Simulation summary

Formula; Symmetry; System; Functional; Remark; Result
gaseous MoMeF4⁻; -; triplet, anion of: tetrafluoro(methyl)molybdenum; B2GP-PLYP-D3(BJ)//ωB97X-D3(BJ); the singlet is spin-contaminated, so the true gap is probably about twice this; triplet-to-singlet electronic energy change 0.42 eV
bare NiAl(110); -; "reaction HfCl4 → HfCl3* + Cl* at a full inhibitor layer of aniline (bound by aniline → C6H6N* + ½ H2; 4.3 per nm²), 0.92 nm² cell, gas at 10 Pa"; transition-state theory on rev-vdW-DF2//r2SCAN+rVV10; "not checked against measurements; the inhibitors move aside, over an unknown barrier; the top may be a constrained point on the way into the layer; with estimated vibrations"; "Arrhenius Ea of the reaction from the adsorbed state at 250 °C 1.26 eV; log10 of the surface reaction rate constant relative to the adsorbed state, k in s⁻¹, T = 250 °C 0.3; lg(k_rev/s⁻¹), T = 250 °C 7.6; log₁₀ of the forward reaction rate per surface site (s⁻¹) at 250 °C, back reaction ignored -10.1"
L12 TaRh3; Pm-3m; -; TASK; not checked against measurements; "spin-summed Fermi surface area 32.1 Å⁻²; average carrier speed at the Fermi level 6.66 ×10⁵ m/s; density of states at the Fermi level 0.477 states/(eV atom)"
Cl-adsorbed Mo(100) (θ = 2.5 Cl/nm², initially adsorbate-free surface); -; cell area 0.79 nm²; r2SCAN+rVV10; r2SCAN+rVV10's magnetism here may be an artefact; "mean net atomic charge (Bader) of added Cl with 2 Mo neighbours -0.64 e; mean bonded Cl-Mo interatomic distance, added Cl attached to 2 Mo 2.487 Å"
aqueous cleavage of the Al-O bond of Al(OH)2(H2O)-OSi(OH)3 (a cluster model of a silicate of Al) by HF2⁻ with NH4⁺; -; pathway with the new ligand coordinating to the metal first, 3 additional explicit waters, preformed etchant complex at 1 mol/L; ωB97M-V/C-PCM//B3LYP-D4; "this method missed its lab check; includes the metal's uptake of water; the metal may hold too few waters; forms with a further bridge, which can be much lower, were left out"; "ΔGRC relative to isolated reactants (T = 25 °C) -19.6 kJ mol⁻¹; G_rel of the Al–F bond-forming, H-transfer transition state TS1 (25 °C, zero at separated reactants) 7.2 kJ mol⁻¹; relative Gibbs energy of intermediate 1 (bond intact, new group other than H2O on the metal center, 25 °C, separated reactants = 0) -50.0 kJ mol⁻¹; Gibbs free energy change ΔG on going from the separated reactants to the second TS (Al–F bond formation) at 25 °C -28.7 kJ mol⁻¹; ΔG of the second intermediate vs. separated reactants (bond intact, new ligand other than H2O on the metal, 25 °C) -97.8 kJ mol⁻¹; Gibbs free energy of TS3 (H transfer) relative to the separated reactants at 25 °C -33.2 kJ mol⁻¹"
otherwise H-covered Si(001)-2×1, with one As atom just under the site; -; reaction SiHCl3(g) → SiHCl2* + Cl* (dissociative adsorption) at the two atoms of one dimer (bare Si and bare Si), 2.36 nm² cell; transition-state theory on rev-vdW-DF2//r2SCAN+rVV10; r2SCAN+rVV10 missed its lab check on barriers; "lg(k/s⁻¹), adsorbed state → TS, at 800 °C 10.1; lg(k/s⁻¹), adsorbed state → TS, at 1000 °C 10.3"
Rh(111) (clean surface); -; "Cl atom (bonded to Nb, and to 2 Rh of the surface; one of 2 alike) of intact adsorbed NbCl5, θ = 1.01 nm⁻²"; RPBE ΔSCF on r2SCAN+rVV10 geometries; "its lab check passed, but had no case like this; at best metastable, as a reacted form is lower"; Cl 2p3/2 core-level binding energy (CLBE, Fermi-level reference, aligned to one measured peak) 198.66 eV
4-layer WSe₂ with AbA BcB CbC AcA stacking; -; bottom-up stacking notation, uppercase anions; DFT (LDA); not checked against measurements; "a (fixed at the monolayer value) 3.252 Å; electrostatic potential step Δφ across the slab (vacuum above minus below) 0.0 mV; perpendicular 2D polarization P⊥ (positive from bottom to top) 0.000 pC/m"
wurtzite-type GaN with yttrium substituted on 8.33% of the cation sites; -; (0001) thin film under -2% biaxial strain, one quasirandom Ga₄₄Y₄N₄₈ supercell, monodomain state; DFT-PBEsol; not checked against measurements; "elastic constant C11 328 GPa; elastic constant C12 152 GPa; elastic constant C13 115 GPa; elastic constant C33 350 GPa; elastic constant C44 75 GPa"
Si-terminated fluorite NiSi2(111) with one adsorbed Si atom per cell; -; cut with its top layer 0.78 Å above the next (Ni) layer, 151 Å² surface cell; PBEsol + Boltzmann transport; the same calculation in r2SCAN missed its lab check on pure metals; "diffuse scattering fraction 1 - p (0 for specular scattering) 0.664; slope of film resistivity versus inverse thickness per surface, thick-film limit 18.82 μΩ cm nm; diffuse scattering cross section per defect 25.1 Å²; Δ(ρd) at 1 defect/nm², relative to the clean surface 7.11 μΩ cm nm"
GaH₂⁻ formation from gaseous GaH₂(OH₂) by electron-induced dipolar dissociation with loss of H₂O⁺; -; -; B2GP-PLYP-D3(BJ)//ωB97X-D3(BJ); not checked against measurements; 0 K thermochemical threshold energy 11.77 eV
gaseous V(OiPr)2⁺; -; triplet, cation of: diisopropoxovanadium; B2GP-PLYP-D3(BJ)//ωB97X-D3(BJ); the singlet is spin-contaminated, so the true gap is probably about twice this; triplet-to-singlet electronic energy change 0.37 eV
RhCl₆³⁻ ion in water solution; -; singlet with an octahedral ligand arrangement; ωB97M-V/SMD//B3LYP-D4 with 12 explicit outer waters; -; total outer-water charge (IAO) -0.65 e
a-SiO₂ with a surface OH coverage of 4.1 per nm²; -; "reaction O-H* + Mo(cht)(CO)3 → O-Mo(CO)3(cht·H)* (Mo(cht)(CO)3 = tricarbonyl(cycloheptatriene)molybdenum) at a full inhibitor layer of acetic acid (bound by AcOH + OH* → C2H3O2* + H2O; 3.4 per nm²), surface cell area 1.45 nm², p = 10 Pa"; transition-state theory on r2SCAN+rVV10; "not checked against measurements; one patch of a glass that a learned potential made; the product can fall back, so it assumes a further step that takes 1 s; the slab has a lower form; with estimated vibrations"; "lg(r_net / s⁻¹) per site, competing pathways excluded, T = 150 °C -24.1; lg(r_net / s⁻¹) per site, competing pathways excluded, T = 250 °C -22.2; lg(r_net / s⁻¹) per site, competing pathways excluded, T = 350 °C -20.9"
the reaction NCCN* → CCN* + N* on Ru(0001); -; -; optB88-vdW//rev-vdW-DF2; not checked against measurements; reaction energy for separately adsorbed reactants and products -1.44 eV
[In(OH)₄]⁻(aq); -; tetrahedrally coordinated, S = 0 state; B3LYP-D4/C-PCM with no outer waters; -; largest harmonic vibrational wave number ν̃ 3803 1/cm
Pb at the fcc Al Σ7 (321)[-111] symmetric tilt GB; -; Γ = 1/1.19 atoms/nm²; DFT-PBEsol; only its sign in r2SCAN was checked against measurements; solute-induced change in the work of separation per solute atom in the Rice-Wang model, solute staying where cleavage leaves it (negative = embrittling) -0.55 eV
Pd5Bi2; C2/m; r2SCAN structure, axes b < c < a; r2SCAN + spin-orbit coupling + Boltzmann transport with a constant mean free path; the same calculation in r2SCAN missed its lab check; "apparent carrier conc. n_Hall at 295 K (from magnitude of avg. RH) 4.44 ×10²² cm⁻³; carrier Hall mobility normalised to a mean free path of 1 nm at 295 K 0.676 cm²/Vs"
isolated TiO₂(001) slab of 6 cation layers cleaved from bulk anatase (I41/amd); -; 2×2 supercell, 3 HF adsorbed on each surface per 57 Å² cell; r2SCAN+rVV10; "not checked against measurements; sensitive to the arrangement of H"; "absolute electrostatic potential energy difference between the vacuum regions on either side of the slab 0.01 eV; ionisation energy minus that of the adsorbate-free film (taken from the bulk valence band edge, mean of both sides) 0.58 eV"
ordered Hf₀.₅Zr₀.₅O₂; P-1; silicon interstitial, ordered alloy, under the most favorable growth conditions for the defect, Δμ_Si = -0.02 eV relative to the elemental phase; r2SCAN with HSE06 band edges; "a lower state may be missing; an unsure finite-size correction; not checked against measurements"; "formation energy at the VBM for charge state +4 -10.38 eV; formation energy at the VBM for charge state +3 -6.40 eV; formation energy for EF in the middle of the band gap 0.37 eV"
Si(111), with one H on each top Si atom, then modified (added HCl: 5.2 per nm²); -; recoil ejection of SiCl3 from the surface, kick along the outward normal to the group SiCl3 as a whole, which has 1 Si-Si bond to the surface and whose Si lies 1.72 Å below the highest atom, 1.15 nm² cell at 0 K, one trajectory after a recoil of 6.102 eV; r2SCAN molecular dynamics; -; "peak restoring force on the SiCl₃ group 1.98 eV/Å; Δz of SiCl₃ at F_max 1.88 Å; SiCl₃(SiH₂) desorption angle, measured from the normal as it comes clear 44 °; lateral KE of the ejected SiCl₃(SiH₂) as it comes clear 0.32 eV; internal kinetic energy E_kin,int of SiCl₃(SiH₂) on clearing the surface 0.58 eV; slab kinetic energy at the moment of SiCl₃(SiH₂) escape 0.71 eV"
0°-aligned PtSe₂-on-ZrS₂ heterobilayer with AbC-BcA stacking order; -; stacking listed bottom to top, anions in uppercase, layers strained to a common in-plane lattice constant; r2SCAN+rVV10; not checked against measurements; "total energy relative to the AbC AbC-stacked bilayer 16.05 meV per unit cell; interlayer gap Δz between the interfacial atomic planes 3.135 Å; electrostatic potential step Δφ across the slab (vacuum above minus below) 59.1 mV; interlayer shear mode (SM) frequency for rigid layers 13.9 1/cm; interlayer breathing frequency ωLB in the rigid-layer model 31.7 1/cm; interlayer charge transfer (electrons moved from the lower to the upper layer) -1.71 ×10¹² cm⁻²"
the gas-phase reaction Hf(CH3O)3Cp + cyclo[OSiH2OSiH2OSiH2] → Hf(OSiH2OSiH2OSiH2OCH3)(CH3O)2Cp; -; "second reactant: a molecular model of a siloxane ring of three Si; surface modeled: silica"; ωB97M-V//ωB97X-D3(BJ); "not checked against measurements; the new group bends back onto the metal, which a surface may not allow; a species has a lower, rearranged form; the bond is only partly broken in the product"; "enthalpy of reaction at 298 K -63.4 kJ mol⁻¹; Gibbs free energy of reaction at 100 °C and 1 bar 11.0 kJ mol⁻¹; Gibbs free energy of reaction at 200 °C and 1 bar 30.6 kJ mol⁻¹; Gibbs free energy of reaction at 300 °C and 1 bar 49.9 kJ mol⁻¹; Gibbs free energy of reaction at 400 °C and 1 bar 68.9 kJ mol⁻¹"
Ge(100)-(2×1), with one OH and one H on each dimer, and every OH on the same side of the row; -; "band of the Ge-O stretch of O bonded to Ge and Si (mixed with the Si-O stretch of O bonded to Ge and Si; one mode per cell) at the reacting site after the step O-H* + SiMe3(NMe2) → O-SiMe3* + HNMe2, 1.3 nm² cell"; DFT-PBEsol; "not checked against measurements; the product may have lower forms; rough, from few k-points"; infrared band strength per cell, summed over the two in-plane axes 83 km/mol
wurtzite aluminium nitride; P6₃mc; aluminum vacancy adjacent to zirconium substituting for aluminum, charge-state-specific ground-state geometry; DFT-HSE06; not checked against measurements; "transition level ε(0/1−) measured from the VBM 1.98 eV; pressure coefficient of ε(0/-1) − EV 0 meV/GPa; pressure coefficient of the depth of the (0/-1) charge transition level below the conduction band edge 44 meV/GPa"
aqueous cleavage of the Si-O bond of Si(CH=CH2)(OH)2-OSiH3 (a cluster model of a low-k film or a silane's monolayer) by HF with H3O⁺; -; associative route in 1 M pre-associated etchant with 3 extra explicit solvent waters; r2SCAN-D4/SMD//B3LYP-D4; "this method missed its lab check; the change with temperature is unreliable"; common logarithm of the transition-state theory (TST) rate per bond per second with 1 molar pre-associated etchant at 80 °C 2.2
gaseous SnCl4(OH2); -; name: aquatetrachlorotin; PBE0-D3(BJ)//ωB97X-D3(BJ); not checked against measurements; "vertical ionization potential 10.95 eV; adiabatic ionization energy 10.12 eV; electron affinity (vertical) 1.21 eV; adiabatic EA (anion relaxes to weakly associated fragments) 2.60 eV; E(neutral) − E(anion) at the optimised anion geometry (weakly bound fragments) 4.06 eV"
the gas-phase reaction W(NtBu)2(NMe2)2 → W(NtBu)2H(NMe2) + MeN=CH2; -; -; transition-state theory on r2SCAN-D4//PBE0-D3(BJ); not checked against measurements; "common logarithm of the unimolecular rate coefficient in the high-pressure limit (s⁻¹), 200 °C -10.3; common logarithm of the unimolecular rate coefficient in the high-pressure limit (s⁻¹), 300 °C -6.3; common logarithm of the unimolecular rate coefficient in the high-pressure limit (s⁻¹), 400 °C -3.5"
the gas-phase reaction CI3 → CI2 + I; -; -; ωB97M-V//PBE0-D3(BJ); -; "bond dissociation enthalpy, ΔH_298 182.3 kJ mol⁻¹; ΔG_rxn at 298 K and 1 bar 144 kJ mol⁻¹; ΔG_rxn at 500 K and 1 bar 118 kJ mol⁻¹; ΔG_rxn at 700 K and 1 bar 91 kJ mol⁻¹"
NH₂/NH-terminated β-Si₃N₄(0001) (6.0 NH₂/nm², 6.0 NH/nm²); -; etch step (*N)2(*NH)Si(SH) + HF(g) → (*N)2SiF(SH) + *NH2 (HF breaking the Si-N back bond (to *NH)), in-plane cell area of 1.50 nm²; rev-vdW-DF2//r2SCAN+rVV10; r2SCAN+rVV10 missed its lab check on barriers; "intrinsic activation barrier (referenced to the adsorbed reactants) 2.09 eV; ETS (relative to separated reactants) 1.40 eV; backward barrier from a reaction intermediate 0.94 eV"
non-crystalline In-Zn oxide of metal composition In:Zn = 1:1; -; "In atom (bonded to 5 O; 2.36 Å from the defect) at an O vacancy (charge 0; the missing O was bonded to 4 In; nearest metals In at 1.9 Å, In at 2.1 Å, In at 2.2 Å, In at 2.4 Å and Zn at 3.5 Å)"; DFT-r2SCAN; "not checked against measurements; a learned potential made the glass; it may ionize in a larger cell; with the core hole its sign may differ"; "initial-state In 1s binding energy relative to the average for indium in the defect-free film 0.07 eV; initial-state In 1s core-level binding energy shift relative to the same atom in the defect-free structure 0.27 eV"
β-carborundum; -; silicon vacancy, spin-3/2 defect in the -1 charge state, nearly tetrahedral (Td) symmetry, 3C host; DFT-HSE06; -; "integrated spin density summed over all C sites 2.87 electrons; integrated spin density summed over all Si sites 0.13 electrons"